Computed values

| formula | system | theory | remark | harmonic wavenumber (intensity-weighted mean) [cm-1] |
|---|---|---|---|---|
| α-cristobalite SiO2(101) with 4.9 single silanols per nm² | band of the bend of OH bonded to Si (mixed with the Si-O stretch of OH bonded to Si; 2 modes per cell) at the reacting site after the step O-H* + SiH3(NiPr2) → O-SiH3* + HNiPr2, 1.6 nm² cell | r2SCAN+rVV10 | such values missed their lab check in r2SCAN+rVV10; the product may have lower forms | 873 |